According to HSE06, titanium at a substitutional site in diamond cubic silicon (charge -1, spin 1/2, about D2d symmetry, nucleus: Si with 4 Si at 2.35 to 2.36 Å, 5.95 Å from the atom with the most spin, mean of 4 alike) (remark: sensitive to the k-mesh) has an integrated spin magnetization in the atom's Voronoi volume of -0.002 electrons and a net p-electron spin within the atom's projector augmented-wave sphere of -0.001 electrons.

At the DD-PBE0 on HSE06 geometries level, interstitial W in 4H-SiC in P63mc (4H polytype, charge +1, spin 1/2, about C3v symmetry, nucleus: Si with 4 C at 1.77 to 2.05 Å and 1 W at 2.21 Å, 2.21 Å from the atom with the most spin, mean of 3 alike) shows an integrated spin magnetization in the atom's Voronoi volume of 0.021 electrons.